We ran PET-OMat-S (machine-learned potential) on a chlorine-for-tellurium substitution (ClTe) in BiIn4Te2 (I4_1/amd, tetragonal) (1 of 8 replaced) and found that its substitution energy is -1.1 eV.

We ran r2SCAN+rVV10 on a zinc-for-aluminum substitution (ZnAl) (site 3 of 3) in Al3InSc2N6 (Pmm2, orthorhombic) (1 of 12 replaced) (remark: doubtful: it includes the strain energy of another functional's geometry) and found that its substitution energy is 4.1 eV.

When a germanium-for-antimony substitution (GeSb) in AgKCsSb (P2_1/m, monoclinic) (1 of 8 replaced) is calculated with PBEsol, the substitution energy is 1.6 eV.

We ran r2SCAN on an iridium-for-ruthenium substitution (IrRu) in Co3RuLa2 (P6_3/mmc, hexagonal) (1 of 6 replaced) and found that its substitution energy is -1.0 eV.

When a lithium-for-silicon substitution (LiSi) (site 2 of 3) in beta′-Mg9Si5 (1 of 10 replaced) is calculated with HSE06, the substitution energy is 1.1 eV.

We ran HSE06 on a gold-for-silver substitution (AuAg) (site 2 of 4) in AlAg (Fmm2, orthorhombic) (1 of 12 replaced) and found that its substitution energy is -0.7 eV.

When a cobalt-for-nickel substitution (CoNi) (next to 12 Ni) in Ni7Cr (Fm-3m, cubic) (1 of 28 replaced) is calculated with PBEsol, the substitution energy is -0.1 eV.

When Ti substituting for Ta in TaPt2Ni (Pmmn) (1 in 8) is calculated with r2SCAN+SOC (remark: doubtful: it includes the strain energy of another functional's geometry), the substitution energy is -0.4 eV.

We ran PBEsol on a silver-for-silicon substitution (AgSi) in HP-clinoenstatite MgSiO3 (1 of 8 replaced) and found that its substitution energy is 11.2 eV.

When a silver-for-copper substitution (AgCu) (next to 2 Al, 8 Cu and 2 Ni) in AlCu6Ni (P4/mmm, tetragonal) (1 of 24 replaced) is calculated with PBEsol, the substitution energy is 0.5 eV.

We ran r2SCAN on an indium-for-silicon substitution (InSi) (site 4 of 9) in ordered Ge2.5Si4.5C (Pm, monoclinic) (1 of 18 replaced) and found that its substitution energy is 1.3 eV.

When a chlorine-for-fluorine substitution (ClF) (next to 1 Zn) in ZnFr2F4 (I4/mmm, tetragonal) (1 of 20 replaced) is calculated with r2SCAN, the substitution energy is 2.1 eV.

When an antimony substitutional (SbCo) in alpha-Co (P6_3/mmc, hexagonal) (1 of 36 replaced) is calculated with r2SCAN+rVV10 (remark: doubtful: it includes the strain energy of another functional's geometry), the substitution energy is 0.9 eV.

We ran vdW-DF3-opt1 on a cadmium-for-zinc substitution (CdZn) (next to 2 Au, 6 Mg and 2 Zn) in Zn4Au2Mg3 (C2/m, monoclinic) (1 of 16 replaced) (remark: doubtful: it includes the strain energy of another functional's geometry) and found that its substitution energy is 0.1 eV.

We ran PBEsol on a ruthenium-for-iridium substitution (RuIr) (13-fold site) in Al4Ir5Hf (P4/mmm, tetragonal) (1 of 20 replaced) and found that its substitution energy is 0.7 eV.

When Bi substituting for Mn in hexagonal MnCoGe (P63/mmc) (1 in 12) is calculated with PBEsol (remark: doubtful: it relaxed to a cell whose proportions differ from the given one's by over 8%), the substitution energy is 3.8 eV.

When a sulfur-for-phosphorus substitution (SP) in MgBa2P2 (Ibam, orthorhombic) (1 of 12 replaced) is calculated with vdW-DF2 (remark: doubtful: it includes the strain energy of another functional's geometry), the substitution energy is -1.0 eV.

When Li substituting for Ag (5-fold site) in Ag2HPO4 (P3112) (1 in 6) is calculated with r2SCAN, the substitution energy is -3.4 eV.

When a lead-for-phosphorus substitution (PbP) (site 5 of 7) in Ag3P11 (Cm, monoclinic) (1 of 22 replaced) is calculated with rev-vdW-DF2 (remark: doubtful: it includes the strain energy of another functional's geometry), the substitution energy is 1.0 eV.

We ran HSE06 on a zirconium-for-tungsten substitution (ZrW) in WTaGeSi3 (P4mm, tetragonal) (1 of 4 replaced) and found that its substitution energy is -0.3 eV.

When a ruthenium-for-rhodium substitution (RuRh) in skutterudite RhAs3 (1 of 8 replaced) is calculated with r2SCAN+rVV10, the substitution energy is 0.7 eV.

When a gold-for-magnesium substitution (AuMg) in Sn2LaMg (I-42m, tetragonal) (1 of 8 replaced) is calculated with r2SCAN, the substitution energy is 0.2 eV.

We ran r2SCAN on a zinc-for-chromium substitution (ZnCr) in CrLiK2F6 (Fm-3m, cubic) (1 of 4 replaced) and found that its substitution energy is 3.9 eV.

When a phosphorus-for-beryllium substitution (PBe) in zinc-blende BeSe (F-43m, cubic) (1 of 27 replaced) is calculated with r2SCAN, the substitution energy is 5.5 eV.